a-ZrO2, reaction Zr-O + HBr → Zr-Br + H-O of one molecule with one Zr-O bond, at one 1.96 Å bond picked for a low transition state, with the attacked Zr bonded to 6 O, and the leaving O to 2 Zr at an angle of 146° to the bond, at the transition state / r²SCAN+rVV10 (remark: a learned potential made the glass; other bonds change too) / net atomic charge on the attacked Zr (Bader): 2.62 e / partial charge (Bader) on the leaving O: -1.33 e / Bader charge of the molecule-derived Br: -0.27 e / q_Bader(transferred H): 0.25 e